DFT results

Ta2SiGe [Pmmm] / DFT-PBE / bulk modulus K 171 GPa